We ran DFT-r2SCAN on Mg2FeCoGe2 (Ibam, orthorhombic) and found that its net magnetization is 0.16 Bohr magnetons per atom.

When Sr3RuN3 (Cmcm, orthorhombic) is calculated with DFT-r2SCAN, the net magnetization is 0.00 Bohr magnetons per atom.